a-InGaZnO4 (low density, 5.53 g/cc), Ga atom (bonded to 4 O; 3.86 Å from the defect) at an O vacancy holding two H (charge +2; as one H on metal and a hydroxyl; the missing O was bonded to 2 In, 1 Ga and 1 Zn; nearest metals Ga at 1.7 Å, Zn at 2.0 Å, In at 2.6 Å, In at 2.9 Å and Ga at 3.1 Å) by HSE06 on r²SCAN geometries (remark: such values missed their lab check; a learned potential made the glass) -> NQCC C_Q for Ga-71 -7.5 MHz